DFT results

CCSD(T)//ωB97X-D3(BJ) run on exchange reaction AlCl₃(g) + SiH(CH₃)₃(g) → AlHCl₂(g) + SiCl(CH₃)₃(g) (remark: not checked against measurements) finished: enthalpy of the singlet transition state relative to the separated reactants at 298 K = 47.1 kJ mol⁻¹
rev-vdW-DF2 run on reaction TiCpCl2* + AlH3Cl* → TiHCpCl2* + AlH2Cl* on Al-terminated Al3Ti(110) (remark: this method puts whole depositions too far uphill) finished: surface reaction energy ΔE, each adsorbate in its own cell = -0.21 eV
HISS run on interstitial H atom in the vicinity of the a-SiO₂/a-InGaZnO₄ interface, depth of 1.9 Å in amorphous InGaZnO₄ from interface 2, 1 O neighbor(s) in charge state +1, 1 Zn neighbor(s) in charge state -1 (remark: one site in one model; shallow levels aren't counted) finished: only stable charge state within the gap of amorphous InGaZnO₄ = 1 e
DFT-r2SCAN run on InGaZnO₄ with an amorphous structure, In atom (with a share of the trapped electrons; neighbours O at 2.19, 2.20, 2.23, 2.24 and 2.28 Å; nearest metal Ga at 2.95 Å; 1.85 Å from the defect) at an O vacancy (charge 0; the missing O was bonded to 3 In and 1 Ga; nearest metals Ga at 1.4 Å, In at 1.9 Å, In at 2.2 Å, In at 2.6 Å and Ga at 3.4 Å) (remark: a learned potential made the glass) finished: change in s-orbital occupation in the atomic sphere relative to the same atom in the defect-free structure = 0.05